Calculated properties

We ran optB88-vdW on an atomically thin sheet of monoclinic ordered Hf0.5Zr0.5STe (#10) (3 layers) (remark: doubtful) and found that its E_vac − E_F is 5.18 eV.
We ran PBEsol on trigonal Nb5Ta4 (10-10) (#164) (8.0 Å film) and found that its E_vac − E_F is 3.97 eV.
We ran r2SCAN+rVV10 on rhombohedral Al2Ag4Mg (0001) (#166) (20.8 Å film) (remark: doubtful) and found that its E_vac − E_F is 3.98 eV.
We ran PBEsol on tetragonal TaBa2O4 (001) (#139) (19.9 Å film) and found that its E_vac − E_F is 2.39 eV.